Calculated properties

1. greenockite (cadmium sulfide), Mn in an interstitial position: DD-RSH-CAM (remark: this charge state isn't settled) nearest-neighbour distance dNN of Mn (neighbour: S), charge +2 2.62 Å